- amorphous-phase InGaZnO4, Ga atom (bonded to 5 O at 1.81 to 2.05 Å), defect-free, quenched sample 3: r²SCAN with semicore states (remark: such values missed their lab check; a learned potential made the glass) quadrupole interaction constant C_Q of the ⁷¹Ga nucleus 18.9 MHz